{"formula": "elemental silicon", "case": "Te–Zn defect pair (TeSi–ZnSi), minimum-energy configuration at every charge state", "xc": "HSE06", "remark": "a charge isn't stable at this strain", "change in defect formation energy at -2% biaxial strain in the (001) plane, most favorable orientation, charge state +1, Fermi level at the VBM [meV]": 236, "change in defect formation energy at +2% biaxial strain in the (001) plane, most favorable orientation, charge state +1, Fermi level at the VBM [meV]": -141, "ΔE_form (-1% strain, uniaxial stress ∥ [110], q = +1, EF at VBM, most stable orientation) [meV]": 75}
{"formula": "a-Ga-Zn-O (cation ratio Ga:Zn = 1:5)", "case": "O atom (bonded to 4 Zn; 2.93 Å from the defect) at an O vacancy (charge 0; the missing O was bonded to 4 Zn; nearest metals Zn at 1.3 Å, Zn at 1.7 Å, Zn at 1.8 Å, Zn at 2.9 Å and Zn at 3.5 Å)", "xc": "r2SCAN", "remark": "not checked against measurements; a learned potential made the glass; with the core hole its sign may differ", "initial-state O 1s core-level binding energy shift relative to the O average in the defect-free film [eV]": -0.24, "defect-induced initial-state shift in the O 1s binding energy of the same atom [eV]": -0.07}
{"formula": "CuAu-I ordered In₀.₅Ga₀.₅As", "case": "Au-on-Ga substitution (AuGa), ordered alloy, lowest-energy configuration for each charge state", "xc": "DD-r2SCAN", "remark": "not checked against measurements", "relaxation volume in charge state -1 with the Fermi level at the valence band maximum [Å³]": 3.8, "Ω_rel for q = -1 with EF at the conduction-band minimum [Å³]": -12.1, "strain derivative of the defect formation energy, dE_f/dε, for biaxial tension in the (001) plane, q = -1, EF at the VBM [meV/%]": -54, "change in formation energy per unit tensile strain under uniaxial stress along [100] of the tetragonal cell, charge state -1, Fermi level at the valence band maximum [meV/%]": -26}
{"formula": "the reaction CoCp2* → Co(cyclo[CCHCHCHCH])(Cp)* + H* on Co/Si-terminated CoSi(100) precovered with 6.4 Cl per nm²", "case": "1.56 nm² cell", "xc": "rev-vdW-DF2", "remark": "this method missed its lab check on clean surfaces' barriers; any barrier to entering the layer is left out", "transition-state energy referenced to the vapor-phase reactant [eV]": -1.47}